Simulation summary

crystal; system; theory; remark; result
(100) crystal plane of beta-phase ZrF4, as a surface; reaction Zr* + 4 F* + 2 CH4(g) → Zr vacancy + ZrF2(CH3)2(g) + 2 HF(g) at a top Zr atom (originally bonded to 6 F), surface area of 1.54 nm² per cell; rev-vdW-DF2//r2SCAN+rVV10; r2SCAN+rVV10 missed its lab check on which materials etch; energy change of the overall reaction per etched atom 7.33 eV
glassy InGaZnO4; "H atom (neighbours Ga at 1.77 Å (which has 3 O), In at 1.84 Å (5 O), In at 2.44 Å (5 O); nearest O at 2.32 and 2.41 Å) at an O vacancy holding one H (charge 0; as H on metal; the missing O was bonded to 3 In and 1 Ga; nearest metals Ga at 1.7 Å, In at 2.0 Å, In at 2.3 Å, In at 2.5 Å and Ga at 3.4 Å)"; r²SCAN; "not checked against measurements; a learned potential made the glass; this form is never the stable one in HSE06"; "isotropic ¹H HFCC 8.7 MHz; smallest-magnitude principal value of the ¹H hyperfine tensor 7.1 MHz; principal value of A(¹H) with the second-largest magnitude 7.6 MHz; ¹H A-tensor principal value (largest by absolute value) 11.6 MHz"
SiHI2/IrSi(011), Si-terminated, axes b < a < c; -; optB88-vdW//rev-vdW-DF2; "the same calculation in rev-vdW-DF2 missed its lab check; some starts fell apart, so it may be short-lived"; formation energy referenced to gas-phase HI, SiH4 and H2 -3.38 eV
TS for F penetration into the Ni/Si-terminated NiSi(111) surface; axes b < a < c, the most weakly bound atom of an adsorbed layer of 10.4 F atoms/nm² (8 per cell), with the others left on the surface, between its most stable site on the surface and that up to 2.15 Å deep; rev-vdW-DF2; the saddle leads to a state with another adatom moved; frozen-host vibration frequency of the fluorine atom for the softer of its two modes transverse to the path 196 cm⁻¹